Computed values

SrPb3Te4 [Pm-3m]
functional: PBEsol
remark: doubtful
energy relative to the composition-weighted average of SrTe and PbTe in their Fm-3m forms: 10.99 meV/atom